First-principles data

recoiling cadmium atom in −2.5%-strained AlAs; PBEsol Born-Oppenheimer dynamics; displacement threshold energy: 6.97 eV
Al primary knock-on atom in AlN; our DFT code (PBE, frozen lattice); displacement threshold energy: 23.5 eV; minimum incident electron energy to displace an atom: 235 keV; Frenkel-pair formation energy E_FP: 18.3 eV; recombination barrier: 5.18 eV
In primary knock-on atom in AlAs; VASP (LDA); displacement threshold energy: 11.1 eV; minimum incident electron energy to displace an atom: 414 keV; Frenkel-pair formation energy E_FP: 5.32 eV; relaxation volume Ω_rel of the pair: -5.37 Å³
Cd knocked out of AlP at +0.2% strain; PBEsol Born-Oppenheimer dynamics; displacement threshold energy: 6.80 eV